DFT results

- Rb2SrZn2Se3S (Cm, #8): revTPSS (remark: doubtful: it includes the strain energy of another functional's geometry) formation energy referenced to the C2/m phases of Rb2SrZn2S4 and Rb2SrZn2Se4 8.520 meV per atom
- Rb2SrZn2Se2S2 (Cm, #8): LDA (remark: doubtful: it includes the strain energy of another functional's geometry) formation energy referenced to the C2/m phases of Rb2SrZn2S4 and Rb2SrZn2Se4 4.287 meV per atom